Computed values

PET-OMAD-S (machine-learned potential) predicts that TiMo3B4 (Pmm2) has a formation energy per atom of -0.7 eV atom⁻¹.
PBEsol gives wurtzite beryllium oxide (+1.8% shear, axes [11-20] and [0001]) a total energy per atom referenced to zero strain of 0.957 meV/atom and a shear stress τ of 2.463 GPa.
LAK predicts that HfW2C3 (P-3m1) has a calculated VBM–CBM gap of 0.0 eV.
PBEsol predicts that La3CuN3 (P4/mmm) has a lowest ω_opt(Γ) (< 0 if imaginary) of 88.57 1/cm, a phonon resistivity ρ_ph perpendicular to c at room temperature of 19.72 μΩ cm, a c-axis ρ_e-ph at room temperature of 44.58 μΩ cm, an electron-phonon coupling constant λ of 0.245 and an electron mean free path (EMFP) at room temperature of 11.61 nm.
PET-OMat-S (machine-learned potential) gives ZrNb2Mo (P4/mmm) a lowest ω_opt(Γ) (< 0 if imaginary) of 105.4 1/cm.
LDA predicts that Sn2Se3 (C2/m) has a D(E) averaged from about 0.4 eV below to about 0.4 eV above E_F of 0.397 states/eV per atom.
PET-OMat-S (machine-learned potential) predicts that Hf2CrIn (P4/mmm) ([100] axis strained uniaxially by +2.4%) has a cell volume per atom of 19 A^3/atom.
HSEsol gives WP2 (tungsten diphosphide) (C2/m) a D(E) averaged from about 0.2 eV below to about 0.2 eV above E_F of 0.159 states/eV per atom.
PBEsol predicts that Al7As6Sb (R3m) has a cell volume per atom of 24 A^3/atom.
r2SCAN gives ZrNb3C2N2 (P3m1) a cell volume per atom of 12 A^3/atom.
PBEsol predicts that In7PAs6 (R3m) ([11-20] axis strained uniaxially by -2%) has a total energy per atom referenced to zero strain of 2.636 meV/atom and a uniaxial stress (tension positive) of -1.521 GPa.
rVV10 gives ZrSn2S2Se4 (P3m1) a bulk modulus B_0 of 36 GPa.
optB88-vdW gives ScCu2Zn (Fm-3m) a cell volume per atom of 15 A^3/atom.
HSE06 predicts that RbCsK3F5 (Cm) has a m_e* of 0.50 m_e.
r2SCAN+D3(BJ) gives Sb2Se2Te (R-3m) ([11-20] axis strained uniaxially by -3%) an average Poisson strain of 1.011 %.
PET-OMat-S+D3(BJ) (machine-learned potential) predicts that Cu2MnSiSe4 (I-42m) has a cell volume per atom of 21 A^3/atom.
PET-OMAD-S (machine-learned potential) predicts that Mg2Pd3Sn (P-3m1) has a formation energy per atom of -0.7 eV atom⁻¹.
SevenNet-l3i5 (machine-learned potential) predicts that Mg8Ni3Rh (C2/m) has a formation energy per atom of -0.2 eV atom⁻¹.
PBEsol gives ordered Mg0.4Cd0.6S (R-3m) a calculated E_g^dir of 1.008 eV.
MS1 predicts that TiPd2Sn (I4/mmm) has a cell volume per atom of 16 A^3/atom.
MS1 predicts that Pt5Sn (C2/m) has a cell volume per atom of 16 A^3/atom.
r2SCAN+D4 gives GaAlInBP4 (Pm) (remark: doubtful: it includes the strain energy of another functional's geometry) a formation energy per atom of -0.3 eV atom⁻¹.
SevenNet-l3i5 (machine-learned potential) predicts that NaZnSO4F (C2/c) (remark: without LO-TO splitting) has a top zone-centre optical mode of 1063 1/cm.
r2SCAN predicts that RuNi2Al3 (P4/mmm) has a cell volume per atom of 12 A^3/atom.